1. BaAu3Si [R3], neutral Au vacancy, 35-atom cell, from the pure elements: HSE06 (remark: doubtful: it includes the strain energy of another functional's geometry) E_f 0.27 eV
2. YRh2Pt [C2/m, monoclinic], point defect V_Pt^{0} (site 2 of 2), pure-element reservoirs, 36-atom supercell: PBEsol E_f 2.07 eV